Relaxed structures from a DFT study of the aqueous cleavage of the In-P bond of In(OH)2(H2O)-PH2 (a cluster model of InP) by water; no further explicit waters, hydrolysis

They can include metastable forms and fragments. Learned potentials proposed many of the starting structures.

An intermediate (8 H, 1 In, 4 O and 1 P atoms, singlet), relaxed in B3LYP-D4 in a continuum of water:
14
pbc="F F F"
O 2.733 1.103 0.882
In 0.753 0.554 0.745
O 0.125 0.285 2.688
O -0.437 1.809 -0.411
P 0.522 -1.671 -0.626
O -2.306 0.188 -1.48
H 3.074 1.314 -0.001
H -0.801 -0.002 2.691
H -1.648 0.81 -1.064
H -0.805 2.516 0.141
H 1.546 -2.613 -0.423
H 0.507 -1.518 -2.023
H -2.62 -0.36 -0.746
H -0.642 -2.415 -0.375

An intermediate (8 H, 1 In, 4 O and 1 P atoms, singlet), relaxed in B3LYP-D4 in a continuum of water:
14
pbc="F F F"
O 0.541 -1.125 -1.711
In 0.395 -0.182 0.134
O -0.246 -1.301 1.759
O 2.47 -1.193 0.654
P -2.019 1.072 -0.345
O 1.478 1.559 0.452
H -0.241 -0.93 -2.248
H -1.207 -1.225 1.854
H 3.178 -0.949 0.035
H 2.437 -2.164 0.631
H -2.538 1.887 0.681
H -3.137 0.259 -0.619
H 0.966 2.327 0.158
H -2.076 1.964 -1.435
